Computed values

compound, system, theory, remark, highest stable charge state [e], q_min (lowest stable charge state) [e]
cubic perovskite SrTiO₃, Mo replacing Sr, r²SCAN with HSE06 band edges, a further charge may be stable, 4, 1